{"compound": "InPd4Si", "space_group": "Pnma", "method": "r2SCAN meta-GGA", "product of resistivity and electron mean free path along the least favourable axis [×10⁻¹⁶ Ω m²]": 18.1}
{"compound": "Ba2AgZn6Al", "space_group": "C2/m", "method": "r2SCAN meta-GGA", "ωp [eV]": 3.15, "root mean square (RMS) electron velocity on the Fermi surface [×10⁵ m/s]": 4.45, "ρ0λ product [×10⁻¹⁶ Ω m²]": 23.8, "minimum plasma frequency [eV]": 2.40, "maximum plasma energy ħω_p [eV]": 3.47, "ρλ product along the best axis [×10⁻¹⁶ Ω m²]": 19.9}
{"compound": "Rb2NbI5Br", "space_group": "I4mm", "method": "r²SCAN+rVV10", "4p orbital population per Br atom (occupied states)": 5.3, "band center ε_4p − E_VBM of occupied Br states [eV]": -3.20}
{"compound": "C12H16CuN2O8", "space_group": "P-1", "method": "r²SCAN+rVV10", "stiffness matrix element C45 [GPa]": 2.1, "stiffness matrix element C46 [GPa]": -1.2, "stiffness matrix element C56 [GPa]": -4.8}
{"compound": "CsSeO2Cl", "space_group": "P21/m", "method": "r2SCAN meta-GGA", "cell volume per atom [Å^3/atom]": 26.9}
{"compound": "CuCs2Br7", "space_group": "I4/mmm", "method": "r²SCAN + SOC", "SOC-induced valence-band spin splitting [meV]": 0.00, "valence-band linear Rashba/Dresselhaus spin-splitting coefficient [eV Å]": 0.00, "spin splitting of the conduction band [meV]": 0.00, "SOC-induced spin-splitting parameter α (conduction band) [eV Å]": 0.00}
{"compound": "Sr4BiI5", "space_group": "C2/m", "method": "r²SCAN+rVV10 shifted to the HSE06 gap", "theoretical onset energy in excess of the band gap Eg [eV]": 0.04, "absorption threshold for vertical transitions at α = 10 μm⁻¹ [eV]": 3.05, "direct absorption coefficient at 589 nm [per μm]": 2.5, "theoretical maximum power conversion efficiency of a 0.5 μm thick solar cell from direct absorption [%]": 20.3}
{"compound": "Rh3TaTi2", "space_group": "P4/mmm", "method": "r2SCAN meta-GGA", "Ti 3d contribution to N(EF) in states per eV per Ti atom": 1.51, "Ta 5d contribution to N(EF) in states per eV per Ta atom": 0.94, "Rh 4d contribution to N(EF) in states per eV per Rh atom": 0.53}